Task: estimate the DFT-HSE06 result for orthorhombic PuFe2AsN [Cmcm, No. 63].
Answer: calculated band gap 0.0 eV

Q: What does DFT-r2SCAN give for cubic Hf2MnPd [Fm-3m, No. 225]?
A: The calculated band gap is 0.0 eV.

Q: What does DFT-HSE06 give for monoclinic HfTa3N6 [P21/m, No. 11]?
A: The calculated band gap is 0.0 eV.

Task: estimate the DFT-HSE06 result for Li2TeO4 [P4122].
Answer: calculated band gap 4.4 eV